Computed values

r2SCAN+rVV10 gives CdZnSe₂ [P4̄m2, No. 115] ((001) biaxial strain, ε_∥ = +3%, ε_⊥ = 0) an electron effective mass m* of 0.10 m₀.

DFT-PBE predicts that GeSi₂O₆ [C222, No. 21] (constrained to the SnSi₂O₆ lattice) has an electron effective mass m* of 0.51 m₀.